Calculated properties

AlB2-type YB2 by rev-vdW-DF2 => formation energy from the elements -0.64 eV atom⁻¹